Computed values

Task: estimate the optB88-vdW//rev-vdW-DF2 result for TiCpCl2 adsorbed on Si-terminated TiSi(210) (axes b < c < a) (remark: the same calculation in rev-vdW-DF2 missed its lab check).
Answer: formation energy (against Ti(s), CH4(g), HCl(g) and H2(g)) -0.16 eV

Task: estimate the RPBE//rev-vdW-DF2 result for Ir(cyclo[CCH2CH2CHCHCH2CH2CH])(MeCp) adsorbed on Ir(111) (remark: the same calculation in rev-vdW-DF2 missed its lab check).
Answer: formation energy (against Ir(s), CH4(g) and H2(g)) 16.49 eV

Q: What does RPBE//rev-vdW-DF2 give for SiClOH* on Si-terminated Mo5Si3(110) (remark: the same calculation in rev-vdW-DF2 missed its lab check)?
A: The formation energy (against H2O(g), SiH4(g), HCl(g) and H2(g)) is -1.84 eV.

Q: What does rev-vdW-DF2 give for CH3CHCH on the Si-terminated (111) surface of C54-phase TiSi2 (remark: this method missed its lab check)?
A: The formation energy (against CH4(g) and H2(g)) is 2.34 eV.

Task: estimate the HSE result for amorphous indium gallium oxide (In:Ga = 3:1 in atomic ratio) with interstitial fluorine (fluoride site at q = -1, F–In bond lengths 2.07 and 2.08 Å, Fermi level at the CBM, referenced to ½F2) (remark: a learned potential made the glass; not checked against measurements; one site in one model).
Answer: formation energy (charge -1) -2.70 eV

Q: What does DD-PBE0 give for one F atom replacing one O atom in amorphous In-Ga-Zn oxide (In:Ga:Zn atomic ratio 1:1:2) (site: O, original coordination: 2 Ga (1.86, 1.88 Å) + 1 Zn (1.99 Å), Fermi level: CBM, reference states: ½F2 and ½O2) (remark: a learned potential made the glass; not checked against measurements; one site in one model)?
A: The formation energy (charge +1) is -0.34 eV.

Q: What does rev-vdW-DF2 give for atomic hydrogen adsorbed on ruthenium (0001) with hydrogen preadsorbed at 5.0 atoms/nm² (surface cell area 1.59 nm²) (remark: this method missed its lab check on clean surfaces)?
A: The formation energy (against H2(g)) is -0.58 eV.

Q: What does HISS give for H interstitial in 5:1:6 (In:Ga:Zn) amorphous In-Ga-Zn oxide (mean across sites, EF at CBM, reservoir ½H2) (remark: a learned potential made the glass; not checked against measurements; some of its traps are shallow in r2SCAN, and may ionise in a larger cell)?
A: The formation energy (charge -1) is 0.45 eV.